According to PET-MAD-S 1.6+D3(BJ) (machine-learned potential), indium telluride (InTe) [No. 194] (-2.4% biaxial strain parallel to (0001)) has an elastic strain energy of 9.239 meV atom⁻¹ and a mean in-plane normal stress in the tension-positive convention of -1.814 GPa.